DFT results

HSE06-D3(BJ)//r²SCAN+rVV10 predicts that the reaction GaCl3 → GaCl2* + Cl* at a full inhibitor layer of (dimethylamino)trimethylsilane (bound by SiMe3(NMe2) + H* → SiC3H9* + C2H7N; 2.5 per nm²) on amorphous HfO2 with 6.7 OH per 100 Å² of surface (1.19 nm² cell) (remark: not checked against measurements; one patch of a glass that a learned potential made) has a ΔE_TS (vs. separated reactants) of -0.76 eV, an activation barrier from the adsorbed state of 1.31 eV, a change in transition-state energy due to the inhibitor (inhibited − uninhibited, most favorable site on each) of 1.06 eV and a ΔE_r for forming the adsorbed products from the non-interacting reactants of -0.79 eV.
transition-state theory on rev-vdW-DF2//r²SCAN+rVV10 gives the reaction Si2Cl6 → SiCl3* + SiCl3* on bare TiN(100) (1.16 nm² cell, gas at 10 Pa) (remark: this method missed its lab check on sticking probabilities; the adsorbed molecule has a nearly broken bond) an Arrhenius activation energy of the surface reaction starting from the adsorbed state at 250 °C of 0.54 eV.
transition-state theory on optB88-vdW//r²SCAN+rVV10 gives the reaction MoCl5 → MoCl4* + Cl* at a full inhibitor layer of 1,2-ethanedithiol (bound by ethanedithiol → C2H5S2* + ½ H2; 3.4 per nm²), less one molecule per cell, on bare W(110) (1.48 nm² cell, gas at 10 Pa) (remark: not checked against measurements; an unconfirmed saddle; other bonds change too; the inhibitors move aside, over an unknown barrier; with estimated vibrations) an Arrhenius activation energy of the surface reaction starting from the adsorbed state at 400 °C of 0.13 eV, a log10(k/s⁻¹) from the adsorbed state at 400 °C of 12.2, a common logarithm of the rate coefficient for the reverse process (per second) at 400 °C of 8.9 and a log10 of the one-way (forward) rate per site in s⁻¹ at 400 °C, with no reverse reaction of 4.1.
HSE06-D3(BJ)//r²SCAN+rVV10 predicts that the reaction C4H11O2Si* + H2 → C4H12O2Si + H* at a full inhibitor layer of butyltrihydroxysilane (bound by Si(nBu)(OH)3 + H* → SiC4H11O2* + H2O; 2.8 per nm²) on amorphous SiO2 with 4.1 OH per 100 Å² of surface (1.45 nm² cell) (remark: r2SCAN+rVV10 missed its lab check on layers' densities and losses; one patch of a glass that a learned potential made; the slab has a lower form) has an activation barrier from the adsorbed state of 2.64 eV, a ΔE_TS (vs. separated reactants) of 2.54 eV, a ΔE_r for forming the adsorbed products from the non-interacting reactants of 0.78 eV, a reaction energy from the separated reactants to the separated products of 2.19 eV and a desorption energy E_des of the gas-phase product of 1.41 eV.
transition-state theory on optB88-vdW//r²SCAN+rVV10 gives (1-ethyl-1,4-cyclohexadiene)(ethylbenzene)ruthenium adsorbed on a full inhibitor layer of pyridine (bound by pyridine → C5H4N* + ½ H2; 4.7 per nm²), less one molecule per cell, on bare Cu(111) slab (1.48 nm² cell, gas at 10 Pa) (remark: not checked against measurements; with estimated vibrations) a log10 θ_eq of the intact molecule at 250 °C, neglecting reactions of -4.9.
r²SCAN+rVV10 predicts that the reaction Ru(tmm)(CO)3 → C7H5O3Ru* + H* (by C-H scission; Ru(tmm)(CO)3 = tricarbonyl(trimethylenemethane)ruthenium) at a full inhibitor layer of CF3C2H4SH (bound by CF3C2H4SH → C3H4SF3* + ½ H2; 5.7 per nm²), less one molecule per cell, on bare Ru(0001) slab (1.57 nm² cell) (remark: the inhibitors move aside, over an unknown barrier; the reference layer relaxed to a lower form) has a r‡(C–H) for the reacting atoms of 1.66 Å, a r‡(H–Ru) for the reacting atoms of 1.74 Å and a r‡(C–Ru) for the reacting atoms of 2.10 Å.
optB88-vdW//r²SCAN+rVV10 gives (cyclopentadienyl)indium adsorbed on a full inhibitor layer of aniline (bound by aniline + OH* → C6H6N* + H2O; 4.5 per nm²) on amorphous Al2O3 with 7.2 OH per 100 Å² of surface (1.11 nm² cell) (remark: not checked against measurements; one patch of a glass that a learned potential made; the slab has a lower form) an E_ads of the molecule (negative = bound) of -0.44 eV.